First-principles data

formula, symmetry, case, theory, result
CdSb₂Se₄, "C2/m, monoclinic", 121Sb Mössbauer spectroscopy, r²SCAN+rVV10, Sb isomer shift δ (vs. InSb) -6.65 mm/s; eQV_zz(Sb) 4.69 mm/s; principal component of the electric field gradient at the antimony site -10.7 ×10²¹ V/m²; Sb-site field-gradient asymmetry parameter 0.09
Hf₂GaAl₆, "C2/m, monoclinic", -, DFT-r2SCAN, free-carrier plasma frequency 4.56 eV; r.m.s. Fermi speed 6.90 ×10⁵ m/s; ρ·λ 17.2 ×10⁻¹⁶ Ω m²; lowest Drude plasma frequency 3.43 eV; highest plasma frequency ωp in any direction 5.70 eV; resistivity–mean free path product along the best axis 11.6 ×10⁻¹⁶ Ω m²
KHg₂MnBr₈, "P1̄, triclinic", -, r²SCAN+U+rVV10, Mn spin moment magnitude (with SOC) 3.99 Bohr magnetons; total spin moment M_spin with spin–orbit coupling (SOC) 4.01 μB per formula unit
InGeWO₆, "P4₂nm, tetragonal", -, r²SCAN+U, maximum sphere-projected spin moment 0.45 Bohr magnetons; mean spin-splitting energy over the uppermost 1 eV of the occupied bands 0.066 eV; mean spin-splitting energy over the first 1 eV of the unoccupied bands 0.10 eV; E(best non-AM order) − E(best AM order) 3.5 meV per magnetic atom